compound  symmetry  system  functional  result
Ag3AuBa3  C2/m, No. 12  -  r2SCAN  a 12.18 Å; lattice constant b 4.735 Å; length of lattice vector c 17.24 Å; crystallographic density Dx 6.641 g/cm³; mean nearest-neighbour distance 3.096 Å; β (conventional cell) 110.2 deg
Au5YMg4  P4/mmm, No. 123  Al-on-Mg substitution (Al_Mg) (next to 8 Au and 6 Mg), 1 out of 16  r2SCAN  a 3.342 Å; length of lattice vector c 16.57 Å; average distance from the dopant site to its 14 nearest neighbors 2.988 Å; volumetric strain based on volume per atom -0.401 %
Y3GaN  R-3m  Si substituting for Ga, 1 in 7  r2SCAN  a 6.688 Å; length of lattice vector c 8.190 Å; average distance from the dopant site to its 12 nearest neighbors 3.335 Å; volumetric strain based on volume per atom -0.481 %
B1 TiC  -  Re-on-Ti substitution (Re_Ti), Re doping level: 12.5%  r2SCAN  a 4.315 Å; average distance from the dopant site to its 6 nearest neighbors 2.143 Å; volumetric strain based on volume per atom -0.903 %
La2TiIr4P3  P-4m2  -  r2SCAN  a 4.097 Å; length of lattice vector c 10.36 Å
PdTi4S8  I-4m2, No. 119  -  r2SCAN  a 7.085 Å; length of lattice vector c 10.01 Å; crystallographic density Dx 3.665 g/cm³; mean nearest-neighbour distance 2.385 Å; shortest interatomic contact 2.312 Å
Au2K3CsSb2  Pm, No. 6  -  r2SCAN  a 6.374 Å; lattice constant b 6.785 Å; length of lattice vector c 7.082 Å
Au6In2Sn  C2/m  -  PBEsol  a 4.931 Å; lattice constant b 16.04 Å; length of lattice vector c 4.929 Å; crystallographic density Dx 14.80 g/cm³; mean nearest-neighbour distance 2.815 Å; β (conventional cell) 118.2 deg